DFT results

amorphous In-Ga-Zn oxide (In:Ga:Zn = 5:1:6), In atom (bonded to 6 O; 3.91 Å from the defect) at an O vacancy (charge +2; the missing O was bonded to 1 In and 3 Zn; nearest metals Zn at 2.0 Å, In at 2.3 Å, Zn at 2.4 Å, Zn at 2.5 Å and In at 3.6 Å) by r2SCAN (remark: not checked against measurements; a learned potential made the glass; without the cell's charged background, about 0.2 eV higher per unit of positive charge; with the core hole its sign may differ) -> initial-state In 1s core-level binding energy shift relative to the In average in the defect-free film -0.46 eV, initial-state In 1s core-level shift (CLS) from the same atom's binding energy in the pristine structure 0.02 eV
low-density a-InGaZnO₄ (ρ = 5.53 g/cm³), In atom (bonded to 5 O; 3.16 Å from the defect) at an O vacancy holding two H (charge +2; as one H on metal and a hydroxyl; the missing O was bonded to 3 In and 1 Ga; nearest metals Ga at 1.9 Å, In at 2.3 Å, In at 2.4 Å, In at 2.6 Å and In at 3.5 Å) by r2SCAN (remark: not checked against measurements; a learned potential made the glass; includes a lasting rearrangement of the glass; without the cell's charged background, about 0.2 eV higher per unit of positive charge; with the core hole its sign may differ) -> initial-state In 1s core-level binding energy shift relative to the In average in the defect-free film 0.09 eV, initial-state In 1s core-level shift (CLS) from the same atom's binding energy in the pristine structure 0.15 eV
amorphous InGaZnO_x (In/Ga/Zn molar ratio 3/1/2), In atom (bonded to 5 O; 2.64 Å from the defect) at an O vacancy holding one H (charge +1; as H on metal; the missing O was bonded to 3 In; nearest metals In at 2.1 Å, In at 2.2 Å, In at 2.6 Å, Zn at 3.3 Å and Zn at 3.5 Å) by r2SCAN (remark: not checked against measurements; a learned potential made the glass; without the cell's charged background, about 0.2 eV higher per unit of positive charge; with the core hole its sign may differ) -> initial-state In 1s core-level binding energy shift relative to the In average in the defect-free film 0.00 eV, initial-state In 1s core-level shift (CLS) from the same atom's binding energy in the pristine structure -0.17 eV
amorphous InGaZnO_x (In/Ga/Zn molar ratio 10/1/1), In atom (bonded to 5 O; 3.59 Å from the defect) at an O vacancy (charge +2; the missing O was bonded to 2 In and 1 Ga; nearest metals In at 2.0 Å, In at 2.2 Å, Ga at 2.3 Å, In at 3.6 Å and Zn at 3.8 Å) by r2SCAN (remark: not checked against measurements; a learned potential made the glass; includes a lasting rearrangement of the glass; without the cell's charged background, about 0.2 eV higher per unit of positive charge; with the core hole its sign may differ) -> initial-state In 1s core-level binding energy shift relative to the In average in the defect-free film -0.12 eV, initial-state In 1s core-level shift (CLS) from the same atom's binding energy in the pristine structure -0.07 eV
amorphous InGaZnO_x (In/Ga/Zn molar ratio 2/1/3), In atom (bonded to 6 O; 3.07 Å from the defect) at interstitial H (charge -1; as H on metal; nearest metals Zn at 1.6 Å, Zn at 1.7 Å, In at 2.9 Å, In at 3.1 Å and Zn at 3.3 Å) by r2SCAN (remark: not checked against measurements; a learned potential made the glass; usually not the lowest form at this charge; without the cell's charged background, about 0.2 eV higher per unit of positive charge; with the core hole its sign may differ) -> initial-state In 1s core-level binding energy shift relative to the In average in the defect-free film 0.17 eV, initial-state In 1s core-level shift (CLS) from the same atom's binding energy in the pristine structure 0.14 eV
amorphous indium zinc oxide with an atomic In:Zn ratio of 1:3, In atom (bonded to 6 O; 3.18 Å from the defect) at an O vacancy holding one H (charge -1; as H on metal; the missing O was bonded to 1 In and 3 Zn; nearest metals Zn at 1.5 Å, Zn at 1.7 Å, Zn at 1.8 Å, Zn at 2.6 Å and Zn at 2.9 Å) by r2SCAN (remark: not checked against measurements; a learned potential made the glass; metals trap two of the electrons, and in HSE06 such forms are almost never as stable as charge +1; without the cell's charged background, about 0.2 eV higher per unit of positive charge; with the core hole its sign may differ) -> initial-state In 1s core-level binding energy shift relative to the In average in the defect-free film -0.21 eV, initial-state In 1s core-level shift (CLS) from the same atom's binding energy in the pristine structure -0.10 eV
amorphous InGaZnO_x (In/Ga/Zn molar ratio 2/1/2), In atom (bonded to 6 O; 3.50 Å from the defect) at interstitial H (charge -1; as H on metal; nearest metals Zn at 1.6 Å, Ga at 1.8 Å, In at 3.0 Å, Zn at 3.5 Å and In at 3.5 Å) by r2SCAN (remark: not checked against measurements; a learned potential made the glass; usually not the lowest form at this charge; includes a lasting rearrangement of the glass; without the cell's charged background, about 0.2 eV higher per unit of positive charge; with the core hole its sign may differ) -> initial-state In 1s core-level binding energy shift relative to the In average in the defect-free film -0.02 eV, initial-state In 1s core-level shift (CLS) from the same atom's binding energy in the pristine structure 0.09 eV
amorphous InGaZnO_x (In/Ga/Zn molar ratio 3/1/1), In atom (bonded to 6 O; 3.80 Å from the defect) at interstitial H (charge -1; as a hydroxyl; nearest metals In at 2.7 Å, In at 2.8 Å, In at 2.9 Å, Ga at 2.9 Å and Zn at 3.1 Å) by r2SCAN (remark: not checked against measurements; a learned potential made the glass; it may ionize in a larger cell; metals trap two of the electrons, and in HSE06 such forms are almost never as stable as charge +1; includes a lasting rearrangement of the glass; without the cell's charged background, about 0.2 eV higher per unit of positive charge; with the core hole its sign may differ) -> initial-state In 1s core-level binding energy shift relative to the In average in the defect-free film -0.52 eV, initial-state In 1s core-level shift (CLS) from the same atom's binding energy in the pristine structure -0.01 eV
amorphous InGaZnO_x (In/Ga/Zn molar ratio 1/2/1), In atom (bonded to 5 O; 3.42 Å from the defect) at an O vacancy (charge 0; the missing O was bonded to 1 In and 2 Ga; nearest metals In at 1.6 Å, Ga at 1.7 Å, Ga at 2.9 Å, In at 3.1 Å and Zn at 3.4 Å) by r2SCAN (remark: not checked against measurements; a learned potential made the glass; includes a lasting rearrangement of the glass; with the core hole its sign may differ) -> initial-state In 1s core-level binding energy shift relative to the In average in the defect-free film 0.15 eV, initial-state In 1s core-level shift (CLS) from the same atom's binding energy in the pristine structure -0.14 eV
amorphous InGaZnO_x (In/Ga/Zn molar ratio 2/3/1), In atom (bonded to 5 O; 2.50 Å from the defect) at interstitial H (charge -1; as a hydroxyl; nearest metals Zn at 2.4 Å, In at 2.5 Å, In at 2.5 Å, In at 2.6 Å and In at 2.9 Å) by r2SCAN (remark: not checked against measurements; a learned potential made the glass; metals trap two of the electrons, and in HSE06 such forms are almost never as stable as charge +1; includes a lasting rearrangement of the glass; without the cell's charged background, about 0.2 eV higher per unit of positive charge; with the core hole its sign may differ) -> initial-state In 1s core-level binding energy shift relative to the In average in the defect-free film -0.07 eV, initial-state In 1s core-level shift (CLS) from the same atom's binding energy in the pristine structure -0.14 eV
amorphous InGaZnO_x (In/Ga/Zn molar ratio 2/1/1), In atom (bonded to 6 O; 2.71 Å from the defect) at interstitial H (charge -1; as a hydroxyl; nearest metals Ga at 2.4 Å, In at 2.7 Å, In at 2.9 Å, Zn at 2.9 Å and In at 3.1 Å) by r2SCAN (remark: not checked against measurements; a learned potential made the glass; the structure isn't a minimum in HSE06; it may ionize in a larger cell; metals trap two of the electrons, and in HSE06 such forms are almost never as stable as charge +1; includes a lasting rearrangement of the glass; without the cell's charged background, about 0.2 eV higher per unit of positive charge; with the core hole its sign may differ) -> initial-state In 1s core-level binding energy shift relative to the In average in the defect-free film -0.58 eV, initial-state In 1s core-level shift (CLS) from the same atom's binding energy in the pristine structure 0.10 eV
amorphous InGaZnO_x (In/Ga/Zn molar ratio 4/2/3), In atom (bonded to 5 O; 3.14 Å from the defect) at interstitial H (charge -1; as H on metal; nearest metals In at 1.7 Å, In at 2.4 Å, In at 3.1 Å, Zn at 3.3 Å and Zn at 3.6 Å) by r2SCAN (remark: not checked against measurements; a learned potential made the glass; usually not the lowest form at this charge; without the cell's charged background, about 0.2 eV higher per unit of positive charge; with the core hole its sign may differ) -> initial-state In 1s core-level binding energy shift relative to the In average in the defect-free film 0.58 eV, initial-state In 1s core-level shift (CLS) from the same atom's binding energy in the pristine structure 0.10 eV
a-In₂O₃, In atom (bonded to 6 O; 3.89 Å from the defect) at interstitial H (charge -1; as a hydroxyl; nearest metals In at 2.9 Å, In at 2.9 Å, In at 2.9 Å, In at 3.0 Å and In at 3.0 Å) by r2SCAN (remark: not checked against measurements; a learned potential made the glass; it may ionize in a larger cell; metals trap two of the electrons, and in HSE06 such forms are almost never as stable as charge +1; includes a lasting rearrangement of the glass; without the cell's charged background, about 0.2 eV higher per unit of positive charge; with the core hole its sign may differ) -> initial-state In 1s core-level binding energy shift relative to the In average in the defect-free film -0.17 eV, initial-state In 1s core-level shift (CLS) from the same atom's binding energy in the pristine structure -0.27 eV
amorphous InGaZnO_x (In/Ga/Zn molar ratio 2/2/1), In atom (bonded to 5 O; to 6 O without the defect; 3.29 Å from the defect) at interstitial H (charge -1; as a hydroxyl; nearest metals Ga at 2.4 Å, Zn at 2.4 Å, Ga at 2.6 Å, In at 2.8 Å and Zn at 2.9 Å) by r2SCAN (remark: not checked against measurements; a learned potential made the glass; it may ionize in a larger cell; metals trap two of the electrons, and in HSE06 such forms are almost never as stable as charge +1; without the cell's charged background, about 0.2 eV higher per unit of positive charge; with the core hole its sign may differ) -> initial-state In 1s core-level binding energy shift relative to the In average in the defect-free film 0.16 eV, initial-state In 1s core-level shift (CLS) from the same atom's binding energy in the pristine structure -0.09 eV
amorphous In-Zn oxide (In:Zn = 1:2), In atom (bonded to 6 O; 2.81 Å from the defect) at interstitial H (charge +1; as a hydroxyl; nearest metals Zn at 2.4 Å, Zn at 2.6 Å, Zn at 2.6 Å, In at 2.7 Å and In at 2.8 Å) by r2SCAN (remark: not checked against measurements; a learned potential made the glass; without the cell's charged background, about 0.2 eV higher per unit of positive charge; with the core hole its sign may differ) -> initial-state In 1s core-level binding energy shift relative to the In average in the defect-free film -0.09 eV, initial-state In 1s core-level shift (CLS) from the same atom's binding energy in the pristine structure 0.21 eV
amorphous InGaZnO_x (In/Ga/Zn molar ratio 1/3/2), In atom (with a share of the trapped electrons; neighbours O at 2.12, 2.18, 2.38 and 2.42 Å; nearest metal Ga at 2.64 Å; 2.2 Å from the defect) at an O vacancy holding one H (charge -1; as H on metal; the missing O was bonded to 1 In and 3 Ga; nearest metals Ga at 1.8 Å, Ga at 2.2 Å, In at 2.2 Å, Ga at 2.4 Å and Ga at 3.0 Å) by r2SCAN (remark: not checked against measurements; a learned potential made the glass; metals trap two of the electrons, and in HSE06 such forms are almost never as stable as charge +1; includes a lasting rearrangement of the glass; without the cell's charged background, about 0.2 eV higher per unit of positive charge; with the core hole its sign may differ) -> initial-state In 1s core-level binding energy shift relative to the In average in the defect-free film 0.11 eV, initial-state In 1s core-level shift (CLS) from the same atom's binding energy in the pristine structure -0.03 eV
amorphous indium gallium oxide with an atomic In:Ga ratio of 1:1, In atom (bonded to 5 O; 3.10 Å from the defect) at an O vacancy holding one H (charge -1; as H on metal; the missing O was bonded to 1 In and 2 Ga; nearest metals Ga at 1.9 Å, Ga at 2.1 Å, In at 2.2 Å, In at 3.5 Å and Ga at 3.7 Å) by r2SCAN (remark: not checked against measurements; a learned potential made the glass; metals trap two of the electrons, and in HSE06 such forms are almost never as stable as charge +1; without the cell's charged background, about 0.2 eV higher per unit of positive charge; with the core hole its sign may differ) -> initial-state In 1s core-level binding energy shift relative to the In average in the defect-free film 0.37 eV, initial-state In 1s core-level shift (CLS) from the same atom's binding energy in the pristine structure -0.07 eV
amorphous In-Ga oxide (In:Ga = 2:1), In atom (bonded to 6 O; 3.93 Å from the defect) at an O vacancy (charge +2; the missing O was bonded to 2 In and 2 Ga; nearest metals Ga at 2.2 Å, In at 2.6 Å, In at 2.7 Å, Ga at 2.7 Å and Ga at 3.4 Å) by r2SCAN (remark: not checked against measurements; a learned potential made the glass; without the cell's charged background, about 0.2 eV higher per unit of positive charge; with the core hole its sign may differ) -> initial-state In 1s core-level binding energy shift relative to the In average in the defect-free film 0.08 eV, initial-state In 1s core-level shift (CLS) from the same atom's binding energy in the pristine structure 0.06 eV
amorphous indium zinc oxide with an atomic In:Zn ratio of 1:1, In atom (bonded to 6 O; 3.39 Å from the defect) at an O vacancy holding two H (charge 0; as two H on metals; the missing O was bonded to 4 In; nearest metals In at 2.1 Å, In at 2.1 Å, In at 2.3 Å, In at 2.5 Å and In at 3.5 Å) by r2SCAN (remark: not checked against measurements; a learned potential made the glass; includes a lasting rearrangement of the glass; with the core hole its sign may differ) -> initial-state In 1s core-level binding energy shift relative to the In average in the defect-free film 0.10 eV, initial-state In 1s core-level shift (CLS) from the same atom's binding energy in the pristine structure 0.31 eV
amorphous InGaZnO_x (In/Ga/Zn molar ratio 4/1/1), In atom (bonded to 5 O; 2.56 Å from the defect) at interstitial H (charge -1; as a hydroxyl; nearest metals Ga at 2.3 Å, In at 2.4 Å, In at 2.6 Å, Zn at 2.7 Å and In at 2.7 Å) by r2SCAN (remark: not checked against measurements; a learned potential made the glass; metals trap two of the electrons, and in HSE06 such forms are almost never as stable as charge +1; without the cell's charged background, about 0.2 eV higher per unit of positive charge; with the core hole its sign may differ) -> initial-state In 1s core-level binding energy shift relative to the In average in the defect-free film -0.03 eV, initial-state In 1s core-level shift (CLS) from the same atom's binding energy in the pristine structure -0.03 eV
amorphous indium gallium oxide with an atomic In:Ga ratio of 3:1, In atom (bonded to 6 O; 3.64 Å from the defect) at an O vacancy (charge +2; the missing O was bonded to 3 In and 1 Ga; nearest metals Ga at 1.9 Å, In at 2.3 Å, In at 2.5 Å, In at 2.5 Å and In at 3.4 Å) by r2SCAN (remark: not checked against measurements; a learned potential made the glass; includes a lasting rearrangement of the glass; without the cell's charged background, about 0.2 eV higher per unit of positive charge; with the core hole its sign may differ) -> initial-state In 1s core-level binding energy shift relative to the In average in the defect-free film -0.31 eV, initial-state In 1s core-level shift (CLS) from the same atom's binding energy in the pristine structure -0.39 eV
amorphous In-Ga-Zn oxide (In:Ga:Zn = 1:1:2), In atom (bonded to 4 O and 1 H; to 5 O without the defect; 1.80 Å from the defect) at an O vacancy holding two H (charge 0; as two H on metals; the missing O was bonded to 3 In and 1 Zn; nearest metals In at 2.1 Å, Zn at 2.3 Å, In at 2.5 Å, In at 2.6 Å and Zn at 3.4 Å) by r2SCAN (remark: not checked against measurements; a learned potential made the glass; includes a lasting rearrangement of the glass; with the core hole its sign may differ) -> initial-state In 1s core-level binding energy shift relative to the In average in the defect-free film 0.24 eV, initial-state In 1s core-level shift (CLS) from the same atom's binding energy in the pristine structure 0.03 eV
amorphous InGaZnO_x (In/Ga/Zn molar ratio 5/1/3), In atom (bonded to 6 O; 3.20 Å from the defect) at an O vacancy holding one H (charge +1; as H on metal; the missing O was bonded to 2 In, 1 Ga and 1 Zn; nearest metals Ga at 2.0 Å, In at 2.3 Å, In at 2.5 Å, Zn at 2.5 Å and In at 3.4 Å) by r2SCAN (remark: not checked against measurements; a learned potential made the glass; without the cell's charged background, about 0.2 eV higher per unit of positive charge; with the core hole its sign may differ) -> initial-state In 1s core-level binding energy shift relative to the In average in the defect-free film 0.07 eV, initial-state In 1s core-level shift (CLS) from the same atom's binding energy in the pristine structure 0.21 eV
amorphous indium gallium oxide with an atomic In:Ga ratio of 1:5, In atom (bonded to 6 O; 2.57 Å from the defect) at interstitial H (charge -1; as a hydroxyl; nearest metals Ga at 2.5 Å, In at 2.6 Å, Ga at 2.7 Å, Ga at 3.0 Å and Ga at 3.1 Å) by r2SCAN (remark: not checked against measurements; a learned potential made the glass; metals trap two of the electrons, and in HSE06 such forms are almost never as stable as charge +1; without the cell's charged background, about 0.2 eV higher per unit of positive charge; with the core hole its sign may differ) -> initial-state In 1s core-level binding energy shift relative to the In average in the defect-free film -0.33 eV, initial-state In 1s core-level shift (CLS) from the same atom's binding energy in the pristine structure -0.73 eV